First-principles data

When Si migration by the vacancy mechanism in hcp Ru (P63/mmc) (path: the lowest for long-range travel, on Ru's site, paired with a vacancy of Ru) is calculated with PBEsol (remark: a rival form or path lies close; this method missed its lab check), the energy barrier to migration with the cell volume changed hydrostatically by -1.5% is 1.922 eV, the energy barrier to migration with the cell volume changed hydrostatically by +1.5% is 1.800 eV, the migration energy at -2% biaxial strain in the (001) plane is 2.007 eV, the migration energy at +2% biaxial strain in the (001) plane is 1.671 eV, the migration energy at -1% strain under uniaxial stress along [100], most favorable orientation is 1.807 eV and the migration energy at +1% strain under uniaxial stress along [100], most favorable orientation is 1.796 eV.